Formula & Case & Method & Remark & Core-level Hf 4f7/2 binding-energy shift (relative to the substrate's own line) [eV] & Initial-state part of the Hf 4f7/2 shift (relative to the substrate's own line) [eV] & Final-state (screening) part of the Hf 4f7/2 shift (relative to the substrate's own line) [eV] \\
\hline
fluorinated monoclinic HfO2(-111), with 18.3 F per nm² & surface Hf atom (bonded to 5 F and O, and to N of the adsorbate; 0.1 Å below the adsorbate-free surface's top heavy atom) beside intact adsorbed SiMe3(NMe2), coverage 0.76 per nm² & r2SCAN ΔSCF on r2SCAN+rVV10 geometries & its lab check passed, but had no case like this; the surface is metastable, as it has a lower form; a bond of the surface opens; less sure for a transition metal in a compound & 1.17 & 0.71 & 0.46 \\